First-principles data

[r²SCAN] L12 CrPt3 (Pm-3m), (111) surface, 6.7 Å film (remark: doubtful): specific surface energy = 1.88 J/m2